Crystal  Symmetry  Case  Method  Remark  Result
rhodium monosilicide  #198  freestanding 0.45-nm-diameter nanowire oriented along the [111] direction, 10 atoms per unit cell, composition Rh5Si5  DFT-r2SCAN  this method missed its lab check on elements' work functions; partly reconstructed from the ideal cut  work function 4.46 eV
bare Ru(0001)  -  tetrakis(ethylmethylamido)hafnium adsorbed on a full inhibitor layer of (dimethylamino)trimethylsilane (bound by SiMe3(NMe2) → SiC5H14N* + ½ H2; 1.9 per nm²), 1.57 nm² cell, gas at 10 Pa  transition-state theory on rev-vdW-DF2//r2SCAN+rVV10  not checked against measurements; with estimated vibrations  log10(equilibrium coverage) of the molecularly adsorbed species at 250 °C, as a fraction of sites and with reactions neglected -11.6
gaseous (CH3)2CC(OH)CHC(O)C(CH3)3  -  -  ωB97M-V//ωB97X-D3(BJ)  not checked against measurements  adiabatic ionization energy (rearranged cation) 5.64 eV
hexagonal 2H-WSe2 (P63/mmc) with W sites 2% occupied by Nb (3.2×10²⁰ dopants/cm³)  -  bulk layered crystal, periodic array of neutral dopants, at the undoped r2SCAN+rVV10 lattice, site symmetry -6m2  r2SCAN+rVV10  not checked against measurements  avg. NN bond length at the Nb atom 2.571 Å; off-centre displacement of niobium 0.00 Å; avg. NN bond length of the replaced host atom (undoped) 2.533 Å